{"formula": "hexagonal NiCu6In", "sg": "#187", "xc": "DFT (r2SCAN)", "density ρ [g cm⁻³]": 9.200, "mean nearest-neighbor separation [Å]": 2.546, "a-axis length [Å]": 5.226, "c [Å]": 4.235, "average distance from the Ni site to its 12 nearest neighbors [Å]": 2.601}